{"compound": "bare β-Si3N4(0001)", "system": "etch step CF4(g) → CF2 (on 1 N) + 2 F (each on 1 Si), with the surface's Si-N formed (CF4 breaking its C-F bond), 1.50 nm² cell", "method": "r²SCAN+rVV10", "remark": "not checked against measurements; the surface is metastable, as it has a lower form", "binding energy of the reactant on the surface before reaction (negative if bound) [eV]": -0.42, "reaction energy from the separated reactants to the product [eV]": -5.00}
{"compound": "monoclinic hafnium(IV) oxide", "space_group": "P2_1/c", "system": "In_Hf–S_O, charge 0, spin 1/2, on the O site with 3 Hf at a mean 2.08 Å, about C1 symmetry, nucleus: In with 5 O at 2.07 to 2.38 Å and 1 S at 2.36 Å, part of the defect, 2.36 Å from the atom with the most spin", "method": "HSE06 hybrid DFT", "remark": "this charge is never the stable one; the isotropic part lacks core polarization", "Fermi contact hyperfine parameter a of ¹¹⁵In [MHz]": 51.6, "axial hyperfine parameter b for indium-115 (with A∥ = a + 2b) [MHz]": 9.80}
{"compound": "boron nitride", "system": "N knock-on, h-BN structure, bonded to 3 B, 192-atom cell, 0 K, r2SCAN+rVV10 lattice parameters, PKA direction [1 -0.55 -0.45 -0.43] in four-index notation, 45° off-bond, 0.6 Å impact parameter on the N atom 5.0 Å ahead, individual trajectory, recoil energy 24.8 eV", "method": "r²SCAN molecular dynamics", "distance of the primary knock-on atom (PKA) from its initial position at 2.43 fs [Å]": 0.44, "distance of the primary knock-on atom (PKA) from its initial position at 3.67 fs [Å]": 0.64, "distance of the primary knock-on atom (PKA) from its initial position at 5.65 fs [Å]": 0.93, "distance of the primary knock-on atom (PKA) from its initial position at 7.88 fs [Å]": 1.22, "distance of the primary knock-on atom (PKA) from its initial position at 12.05 fs [Å]": 1.69, "distance of the primary knock-on atom (PKA) from its initial position at 17.11 fs [Å]": 2.14}
{"compound": "α-cristobalite SiO2(101) surface with 4.9 single silanol groups/nm²", "system": "reaction Ge-O-H* + AlMe3 → Ge-O-AlMe2* + CH4 (next cycle's ligand exchange; following O-H* + GeCl4 → O-GeCl3* + HCl and then O-GeCl3* + H2O → O-GeCl2(OH)* + HCl and then O-GeCl2(OH)* + H2O → O-GeCl(OH)2* + HCl and then O-GeCl(OH)2* + H2O → O-Ge(OH)3* + HCl; the grafted Ge is bonded to one O of the surface), A_cell = 1.63 nm²", "method": "r²SCAN+rVV10", "highest occupied level of the slab relative to the vacuum level after the reaction and removal of any gaseous product [eV]": -7.02, "E_LUMO − E_vac of the slab after reaction, with any gaseous byproduct removed [eV]": -1.63, "Δμz per cell (z outward, surface after the step minus surface before, any gaseous product removed) [e Å]": 0.05}
{"compound": "amorphous In-Ga-Zn oxide (In:Ga:Zn = 2:1:2)", "system": "O atom (bonded to 3 In and 1 Zn; 3.06 Å from the defect) at an O vacancy holding one H (charge +1; as H on metal; the missing O was bonded to 2 In and 1 Zn; nearest metals In at 2.0 Å, Zn at 2.1 Å, In at 2.1 Å, Zn at 2.9 Å and Ga at 3.6 Å)", "method": "HSE06 on r²SCAN geometries", "remark": "such values missed their lab check; a learned potential made the glass", "C_Q(¹⁷O) [MHz]": -1.34}
{"compound": "zinc monoxide", "system": "point defect B_O, charge state +3, off-site B (interstitial–vacancy-like), free-carrier scattering neglected, defect concentration 1×10²⁰ cm⁻³, directionally averaged", "method": "HSE06 (partly with r²SCAN force constants) + T-matrix and Boltzmann transport", "remark": "the same calculation in r2SCAN missed its lab check on dopants that give free carriers; the defect's scattering is probably a little low; from a small supercell, whose images affect the defect strongly; the force constants are rough", "loss of lattice thermal conductivity (LTC) at 300 K [%]": 63, "defect-induced thermal resistivity at 300 K [m K/kW]": 31}
{"compound": "free-standing (101) slab of tetragonal (P42/nmc) ZrO2 with 6 cation layers", "system": "(hkl) on the 3.6 × 3.6 × 5.2 Å cell, 2 H2O taken up per face, 2 Al replacing Zr plus 1 O vacancy per 45 Å² in-plane cell, dopants in the mid-film layers", "method": "one-shot HSE06 on r²SCAN+rVV10 orbitals and geometries", "remark": "not checked against measurements; the doped film is only metastable", "E_sol(Al) w.r.t. α-Al₂O₃ and monoclinic ZrO2 [eV per Al]": 1.138}
{"compound": "amorphous In-Ga mixed oxide with a molar In-to-Ga ratio of 3:1", "system": "O atom (bonded to 4 In; 3.20 Å from the defect) at an O vacancy holding two H (charge +2; as one H on metal and a hydroxyl; the missing O was bonded to 4 In; nearest metals In at 2.2 Å, In at 2.2 Å, In at 2.2 Å, In at 2.7 Å and In at 3.8 Å)", "method": "LAK on r²SCAN geometries", "remark": "such values missed their lab check; a learned potential made the glass", "C_Q(¹⁷O) [MHz]": -2.28}